crystal  space group  system  theory  remark  result
initially bare CoSi2(111), ending in a Si-Co-Si trilayer, after adsorbing 24.6 H per nm²  -  surface unit cell of 1.10 nm²  RPBE//r²SCAN+rVV10  a rebuilt layer, which a real surface needn't reach  E_vac − EF 4.48 eV; change in work function from the unmodified surface -0.57 eV
N/Ru(0001) with 7.9 N atoms nm⁻² adsorbed on the originally clean surface  -  surface unit cell of 0.76 nm²  r²SCAN+rVV10  this method missed its lab check on level shifts  E_vac − EF 6.02 eV; change in work function from the unmodified surface 0.94 eV
pseudomorphic Al on Nb(110)  -  2 monolayers  r²SCAN+rVV10  -  work function, φ 4.40 eV; shortest bond from the contact layer to a substrate Nb atom 2.78 Å; Bader charge per atom in the first layer -0.10 e; absolute value of the Hirshfeld-projected spin moment per atom, top layer 0.00 μB
TiSi  Pnma  free-standing 0.59 nm diameter [100] nanowire, 12 atoms per repeat, as Ti6Si6  RPBE on rescaled r²SCAN geometries  this method missed its lab check on elements' work functions; partly reconstructed from the ideal cut; counted from a Fermi level inside its gap  electron work function 3.61 eV
CoAl  Pm-3m  isolated 0.73 nm thick (111) slab, 9-atomic-layer slab with two Al-terminated surfaces  r²SCAN on rescaled PBEsol geometries  this method missed its lab check on elements' work functions  electron work function 4.65 eV
iridium film strained to the in-plane lattice constant of monolayer MoS2  -  3-ML overlayer  r²SCAN+rVV10  -  work function, φ 4.97 eV; shortest bond from the contact layer to a substrate S atom 2.27 Å; Bader charge per atom in the first layer 0.02 e; absolute value of the Hirshfeld-projected spin moment per atom, top layer 1.07 μB; d-band centre of the outermost atomic layer, referenced to the Fermi energy -1.88 eV
Ag  Fm-3m  free-standing 1.19 nm thick (111) film, 5 atomic layers  DFT (r2SCAN)  this method missed its lab check on elements' work functions  electron work function 4.42 eV
Al(CH3) adsorbed on Cu(111)  -  0.9 nm² surface supercell  rev-vdW-DF2  lies above a mixture of thinner and denser layers in rev-vdW-DF2  Φ(θ = 3.3 nm⁻²) 4.28 eV; adsorbate Bader charge, averaged over the adlayer, at 3.3 adsorbates/nm² 0.96 e; Φ(θ = 11.1 nm⁻²) 4.17 eV; adsorbate Bader charge, averaged over the adlayer, at 11.1 adsorbates/nm² 0.54 e
an adlayer of CH3C on Al/Sc-terminated Al3Sc(111)  -  1.16 nm² cell  rev-vdW-DF2  the surface itself rearranges; at best metastable in rev-vdW-DF2  Φ(θ = 10.3 nm⁻²) 3.36 eV
an adlayer of atomic N on Al/Ni-terminated NiAl(110)  -  0.94 nm² cell  rev-vdW-DF2  the surface itself rearranges; lies above a mixture of thinner and denser layers in rev-vdW-DF2  Φ(θ = 8.5 nm⁻²) 4.79 eV; adsorbate Bader charge, averaged over the adlayer, at 8.5 adsorbates/nm² -1.84 e
AlF adsorbed on Rh(111)  -  1.01 nm² surface supercell  rev-vdW-DF2  -  Φ(θ = 1.0 nm⁻²) 5.87 eV; adsorbate Bader charge, averaged over the adlayer, at 1.0 adsorbates/nm² 1.13 e; Φ(θ = 7.9 nm⁻²) 4.46 eV; adsorbate Bader charge, averaged over the adlayer, at 7.9 adsorbates/nm² 1.14 e; Φ(θ = 8.9 nm⁻²) 4.86 eV; adsorbate Bader charge, averaged over the adlayer, at 8.9 adsorbates/nm² 1.16 e
pseudomorphic Cu film on Ta(110)  -  coverage of 1 monolayer  r²SCAN+rVV10  -  work function, φ 3.74 eV; shortest bond from the contact layer to a substrate Ta atom 2.57 Å; Bader charge per atom in the first layer -0.35 e; absolute value of the Hirshfeld-projected spin moment per atom, top layer 0.00 μB; d-band centre of the outermost atomic layer, referenced to the Fermi energy -2.87 eV
an adlayer of CO on N/Ti-terminated TiN(100)  -  1.07 nm² cell  rev-vdW-DF2  -  Φ(θ = 7.5 nm⁻²) 4.43 eV; adsorbate Bader charge, averaged over the adlayer, at 7.5 adsorbates/nm² -0.21 e; Φ(θ = 9.3 nm⁻²) 4.57 eV; adsorbate Bader charge, averaged over the adlayer, at 9.3 adsorbates/nm² -0.21 e; Φ(θ = 11.2 nm⁻²) 4.77 eV; adsorbate Bader charge, averaged over the adlayer, at 11.2 adsorbates/nm² -0.21 e
SiF overlayer on the Si-terminated (011) face of IrSi (b < a < c axis setting)  -  1.57 nm² surface supercell  rev-vdW-DF2  -  Φ(θ = 5.7 nm⁻²) 5.54 eV; adsorbate Bader charge, averaged over the adlayer, at 5.7 adsorbates/nm² 0.49 e; Φ(θ = 6.4 nm⁻²) 5.84 eV; adsorbate Bader charge, averaged over the adlayer, at 6.4 adsorbates/nm² 0.43 e; Φ(θ = 7.6 nm⁻²) 5.87 eV; adsorbate Bader charge, averaged over the adlayer, at 7.6 adsorbates/nm² 0.33 e
Ir(111) bearing an EtCp adlayer  -  1.03 nm² surface supercell  rev-vdW-DF2  -  Φ(θ = 1.0 nm⁻²) 4.46 eV; adsorbate Bader charge, averaged over the adlayer, at 1.0 adsorbates/nm² -0.08 e; Φ(θ = 1.9 nm⁻²) 3.95 eV; adsorbate Bader charge, averaged over the adlayer, at 1.9 adsorbates/nm² -0.19 e; Φ(θ = 2.9 nm⁻²) 3.53 eV; adsorbate Bader charge, averaged over the adlayer, at 2.9 adsorbates/nm² -0.27 e
pseudomorphic Au on Pt(110)  -  3 monolayers  r²SCAN+rVV10  the program warned about an electronic state; the slab's magnetism may be an artefact  work function, φ 5.10 eV; shortest bond from the contact layer to a substrate Pt atom 2.82 Å; Bader charge per atom in the first layer 0.03 e; absolute value of the Hirshfeld-projected spin moment per atom, top layer 0.00 μB; d-band centre of the outermost atomic layer, referenced to the Fermi energy -3.48 eV
MoSi2  I4/mmm  isolated 0.23 nm thick (110) slab, 1-atom-thick layer  RPBE on rescaled r²SCAN geometries  this method missed its lab check on elements' work functions  electron work function 4.59 eV
ZrN  Fm-3m  unsupported nanowire of diameter 0.63 nm with its axis along [100], made, Zr6N6 per period, 12 atoms in total  PBEsol on rescaled r²SCAN geometries  this method missed its lab check on elements' work functions  electron work function 2.59 eV
(112) facet of tetragonal WSi2, Si-terminated, with adsorbed CH3O  -  1.24 nm² surface supercell  rev-vdW-DF2  -  Φ(θ = 0.8 nm⁻²) 4.46 eV; adsorbate Bader charge, averaged over the adlayer, at 0.8 adsorbates/nm² -0.81 e; Φ(θ = 2.4 nm⁻²) 4.27 eV; adsorbate Bader charge, averaged over the adlayer, at 2.4 adsorbates/nm² -0.81 e; Φ(θ = 4.8 nm⁻²) 4.10 eV; adsorbate Bader charge, averaged over the adlayer, at 4.8 adsorbates/nm² -0.81 e
overlayer of AlCl on Al-terminated Al3Ta(110)  -  1.4 nm² surface supercell  rev-vdW-DF2  at best metastable in rev-vdW-DF2  Φ(θ = 0.7 nm⁻²) 4.42 eV; Φ(θ = 7.2 nm⁻²) 5.49 eV; adsorbate Bader charge, averaged over the adlayer, at 7.2 adsorbates/nm² -0.12 e; Φ(θ = 10.8 nm⁻²) 6.01 eV; Φ(θ = 11.5 nm⁻²) 5.59 eV; adsorbate Bader charge, averaged over the adlayer, at 11.5 adsorbates/nm² -0.05 e
adsorbed layer of B atoms on Ni(111)  -  0.85 nm² surface supercell  rev-vdW-DF2  -  Φ(θ = 1.2 nm⁻²) 5.35 eV; adsorbate Bader charge, averaged over the adlayer, at 1.2 adsorbates/nm² -0.01 e; Φ(θ = 23.6 nm⁻²) 5.28 eV; adsorbate Bader charge, averaged over the adlayer, at 23.6 adsorbates/nm² -0.02 e
overlayer of OH on Si-terminated NbSi2(10-12)  -  1.53 nm² surface supercell  rev-vdW-DF2  -  Φ(θ = 0.7 nm⁻²) 4.76 eV; adsorbate Bader charge, averaged over the adlayer, at 0.7 adsorbates/nm² -0.79 e; Φ(θ = 2.0 nm⁻²) 4.42 eV; adsorbate Bader charge, averaged over the adlayer, at 2.0 adsorbates/nm² -0.80 e; Φ(θ = 3.9 nm⁻²) 4.07 eV; adsorbate Bader charge, averaged over the adlayer, at 3.9 adsorbates/nm² -0.81 e
pseudomorphic Cu on Pd(100)  -  2 monolayers  r²SCAN+rVV10  the slab's magnetism may be an artefact  work function, φ 4.57 eV; shortest bond from the contact layer to a substrate Pd atom 2.60 Å; Bader charge per atom in the first layer 0.12 e; absolute value of the Hirshfeld-projected spin moment per atom, top layer 0.00 μB; d-band centre of the outermost atomic layer, referenced to the Fermi energy -2.17 eV
isolated Ti atom on suspended defect-free graphene, strained 4% biaxially in tension  -  adatom binding site, substrate supercell of 72 atoms  r²SCAN+rVV10  -  adatom-side work function 3.21 eV
an adlayer of AlCl on Al/Ir-terminated IrAl(110)  -  1.02 nm² cell  rev-vdW-DF2  the surface itself rearranges  Φ(θ = 9.8 nm⁻²) 4.65 eV; adsorbate Bader charge, averaged over the adlayer, at 9.8 adsorbates/nm² 1.00 e
Co  Fm-3m  isolated 1.21 nm thick (100) slab, 7-layer slab  DFT-PBEsol  this method missed its lab check on elements' work functions  electron work function 4.79 eV
CuAl2  I4/mcm  isolated 0.99 nm thick (110) slab, 9 atomic planes, both surfaces truncated at the Al plane 1.35 Å above the next Al plane  PBEsol on rescaled r²SCAN geometries  this method missed its lab check on elements' work functions  electron work function 4.44 eV
F/W(110) with 1.2 F atoms nm⁻² adsorbed on the originally clean surface  -  surface unit cell of 0.85 nm²  r²SCAN+rVV10  this method missed its lab check on level shifts  E_vac − EF 4.99 eV; change in work function from the unmodified surface 0.05 eV
initially clean RuAl(110) after adsorption of 1.0 Br atoms per nm²  -  surface unit cell of 1.00 nm²  RPBE//r²SCAN+rVV10  r2SCAN+rVV10 missed its lab check on level shifts; r2SCAN+rVV10's magnetism here may be an artefact  E_vac − EF 4.65 eV; change in work function from the unmodified surface 0.07 eV
pseudomorphic Zn film on Rh(110)  -  coverage of 1 monolayer  r²SCAN+rVV10  the slab's magnetism may be an artefact  work function, φ 4.31 eV; shortest bond from the contact layer to a substrate Rh atom 2.57 Å; Bader charge per atom in the first layer 0.30 e; absolute value of the Hirshfeld-projected spin moment per atom, top layer 0.00 μB
an adlayer of CO on Mo(111)  -  1.2 nm² cell  rev-vdW-DF2  -  Φ(θ = 7.5 nm⁻²) 5.81 eV; adsorbate Bader charge, averaged over the adlayer, at 7.5 adsorbates/nm² -0.86 e; Φ(θ = 9.2 nm⁻²) 5.99 eV; adsorbate Bader charge, averaged over the adlayer, at 9.2 adsorbates/nm² -0.75 e; Φ(θ = 11.6 nm⁻²) 6.10 eV; adsorbate Bader charge, averaged over the adlayer, at 11.6 adsorbates/nm² -0.60 e
pseudomorphic Os film on the bare Ta-terminated θ-TaN(0001) surface  -  coverage of 1 monolayer  r²SCAN+rVV10  the slab's magnetism may be an artefact  work function, φ 4.55 eV; shortest bond from the contact layer to a substrate Ta atom 2.63 Å; Bader charge per atom in the first layer -0.64 e; absolute value of the Hirshfeld-projected spin moment per atom, top layer 0.00 μB; d-band centre of the outermost atomic layer, referenced to the Fermi energy -0.85 eV